When the Shockley partial of 30° character in GaSb in No. 216 (Burgers vector 1/6⟨112⟩, line along ⟨110⟩, glide plane (111), core structure: glide set, with its core atoms paired along the line, dipole array with cores 21 Å apart) is calculated with r²SCAN (remark: not checked against measurements), the shortest Ga-Sb bond (at the Sb core) is 2.61 Å, the longest Ga-Sb bond (at the Sb core) is 2.76 Å and the Sb-Sb bond length (at the Sb core) is 2.93 Å.